First-principles data

We ran r2SCAN+rVV10 on the reaction Si-N + H2S → Si-SH + H-N of one molecule with one Si-N bond in Si2N2O (amorphous) (one representative bond, length 1.69 Å, reacting Si center with 3 N and 1 O neighbors, departing N with 3 Si at 121° and 139° relative to the bond) (remark: a learned potential made the glass; other bonds change too) and found that its ZPE correction to the energy of the unreacted molecule next to the bond (relative to the free gas and bare glass) is 0.15 eV.

When chlorine incorporated on the carbon sublattice in 4H-silicon carbide (4H, q = +3, point group C3v) is calculated with HSE06 at r2SCAN's lattice, the interatomic distance d_Cl–Si from the defect Cl, averaged over 4 adjacent Si atoms is 2.296 Å.

When an O atom (bonded to 1 In and 3 Zn; 3.47 Å from the defect) (the higher in coupling of 2 such) at an O vacancy with one H 4.2 Å away (charge -1; as H on metal; the missing O was bonded to 2 In and 2 Zn; the metals nearest to the vacant site are In at 1.6 Å, Zn at 2.0 Å, Zn at 2.5 Å, In at 3.1 Å and Zn at 3.3 Å) in amorphous InZnO_x (In/Zn = 1/2) is calculated with HSE06 on r2SCAN geometries (remark: such values missed their lab check; a learned potential made the glass; it may ionize in a larger cell; metals trap two of the electrons, and in HSE06 such forms are almost never as stable as charge +1), the NQCC C_Q for ¹⁷O is -1.73 MHz.

When the aluminum–aluminum complex (Al_Hf–Al_Zr) in HZO [Pc] (polar orthorhombic phase, Hf and Zr in alternate (001) planes, charge -1, spin 1/2, about C1 symmetry, nucleus: Al with 6 O at 1.85 to 1.99 Å, part of the defect, 1.99 Å from the atom with the most spin) is calculated with DD-PBE0 on HSE06 geometries (remark: this charge is never the stable one; the isotropic part lacks core polarization), the isotropic hyperfine parameter a for ²⁷Al is -22.2 MHz and the b(²⁷Al) = (A∥ − A_iso)/2 is 0.86 MHz.